crystal	symmetry	method	reflectance at 450 nm [%]	reflectance at 550 nm [%]	reflectance at 633 nm [%]	reflectance at 650 nm [%]
Ga6Pt4Ca	P-6m2, hexagonal	DFT-r2SCAN	51	66	70	70
Hf4YS8	R-3m, rhombohedral	DFT-r2SCAN	28	21	14	12
LiPd6Pt	Fm-3m	DFT-r2SCAN	66	68	77	78
AgLa2Si	Amm2, orthorhombic	DFT-r2SCAN	49	51	52	52
La3SiSb	Cmmm, orthorhombic	r2SCAN+rVV10	46	49	48	48
ScHfCoRu	F-43m	DFT-r2SCAN	46	51	46	46
Ga2RhMg6	P-62m, hexagonal	DFT-r2SCAN	67	69	74	74
CaCuAgGa2	I-4m2	DFT-r2SCAN	57	69	73	72